At the DFT-LDA level, orthorhombic La3SbTe2 [Immm, #71] (remark: doubtful: it includes the strain energy of another functional's geometry) shows a formation enthalpy of -1.49 eV per atom.